Simulation summary

formula	theory	remark	log10 of the forward rate constant in s⁻¹ at 200 °C	log10 of the forward rate constant in s⁻¹ at 300 °C	log10 of the forward rate constant in s⁻¹ at 400 °C	log10(k_rev/s⁻¹) at 300 °C, per site at unit coverages
dissociation of adsorbed SiHCl2 into adsorbed SiHCl and Cl on Rh(111)	harmonic transition-state theory on optB88-vdW//rev-vdW-DF2	the same calculation in rev-vdW-DF2 missed its lab check on barriers	11.6	11.7	11.8	6.8
CCCHCHC(C)CC* → CHCHCC* + CCCC* on Ru(10-15)	harmonic transition-state theory on r2SCAN+rVV10//rev-vdW-DF2	the same calculation in rev-vdW-DF2 missed its lab check on barriers	-0.1	2.3	4.0	2.0